Simulation summary

G0W0@ωB97X-D3(BJ)//ωB97X-D3(BJ) predicts that gaseous TaF5(NHMe2) (name: (dimethylamine)pentafluorotantalum) (remark: not checked against measurements) has a negative of the energy of occupied level 1 relative to vacuum, counted from the highest, degenerate levels grouped of 12.3 eV, a negative of the energy of occupied level 2 relative to vacuum, counted from the highest, degenerate levels grouped of 14.0 eV, a negative of the energy of occupied level 3 relative to vacuum, counted from the highest, degenerate levels grouped of 14.4 eV, a negative of the energy of occupied level 4 relative to vacuum, counted from the highest, degenerate levels grouped of 14.5 eV, a negative of the energy of occupied level 5 relative to vacuum, counted from the highest, degenerate levels grouped of 14.6 eV and a negative of the energy of occupied level 6 relative to vacuum, counted from the highest, degenerate levels grouped of 14.9 eV.
RPBE//rev-vdW-DF2 predicts that the reaction Ti(C6H6)2(g) + 2 SiH3CH3(g) → TiSi2(s) + 2 C6H6(g) + 2 H2(g) + 2 CH4(g) (remark: this method missed its lab check, putting depositions too far uphill) has a ΔEel for the reaction of -2.66 eV, a thermodynamic driving force as ΔG of reaction at 200 °C, each gas at 1 bar of -4.14 eV, a thermodynamic driving force as ΔG of reaction at 300 °C, each gas at 1 bar of -4.46 eV and a thermodynamic driving force as ΔG of reaction at 400 °C, each gas at 1 bar of -4.77 eV.
r²SCAN+rVV10//rev-vdW-DF2 gives the splitting of surface-bound WOF4 into adsorbed WOF3 and one fluorine adatom on the silicon-terminated (112) face of tetragonal WSi2 precovered with 7.2 hydrogen atoms per square nanometer (1.24 nm² surface supercell) (remark: the same calculation in rev-vdW-DF2 missed its lab check on clean surfaces' barriers; the barrier may be too high, as the path starts above the reactants' lowest state; the layer rearranges into a higher form than its reference, and a lower one may exist; it binds differently on the clean surface; the clean surface's value is doubtful) a transition-state destabilization relative to the clean surface, both energies referenced to the gas (positive = less stable) of 1.03 eV.
harmonic transition-state theory on r²SCAN+rVV10//rev-vdW-DF2 predicts that the reaction CoCp(CO)2* → CoCp(CO)* + CO* on Si-terminated CoSi2(111) precovered with 6.1 I per nm² (1.49 nm² surface supercell) (remark: the same calculation in rev-vdW-DF2 missed its lab check on clean surfaces' barriers; the layer rearranges into a higher form than its reference, and a lower one may exist; the search may have missed a lower arrangement of the layer; may be too fast, as any rise to the separated fragments isn't counted) has a log₁₀ of the forward rate constant kf (s⁻¹) at 200 °C of 2.5, a log₁₀ of the forward rate constant kf (s⁻¹) at 300 °C of 3.7, a log₁₀ of the forward rate constant kf (s⁻¹) at 400 °C of 4.6 and a log10 of the reactive sticking probability at 300 °C, assuming no blocking by the layer of -8.5.
rev-vdW-DF2 gives an ordered monolayer of the carboxylic acid C5H10O2 (R-COOH → RCOO* + ½ H2, R = butyl) on unmodified nickel (111) (grafting density 4.81 molecules/nm², 1 per simulation cell) a tail gauche bond count of 0 per cell, an average number of molecule–surface bonds of 2 per molecule and a mean molecule–substrate oxygen–nickel bond distance of 1.94 Å.
hybrid DFT (HSE06) predicts that Mg_Al near the a-Al2O3/a-InGa3Zn2O8 interface (at a depth of 0.0 Å in amorphous InGa3Zn2O8 from interface 1, 5-fold coordinated by O) (remark: one site in one model; involves a charge at which the stack's own anions bond to each other; this method missed its lab check) has a disproportionation energy U_eff for 2 D^q → D^(q+1) + D^(q−1), q = 0 of -0.38 eV.
DFT (r2SCAN) predicts that magnesium on the aluminum site next to hydrogen at an interstitial site in α-alumina (R-3c) (net magnetization 2 μB (q = +2), 1 μB (q = +1)) (remark: it has rearranged away from the named sites; one charge is never the lowest (negative U); one charge would lose its carrier to a band; this method missed its lab check) has a (2+/1+) double donor level above the valence band of -0.13 eV and a (2+/1+) double donor level below the conduction band of 7.28 eV.
HSE06-D3(BJ)//r²SCAN+rVV10 predicts that the etch step (*N)2(*NH)SiF + CH3F(g) → (*N)2SiF2 + *NH(CH3) (CH3F breaking the Si-N back bond (to *NH)) on F/NH-terminated β-Si3N4(0001) (6.0 F/nm², 6.0 NH/nm²) (1.50 nm² supercell) (remark: one edge is a state of the slab's back; the path runs on past a lower adduct) has a calculated band gap of the thin slab with adsorbed products, including surface states of 4.97 eV.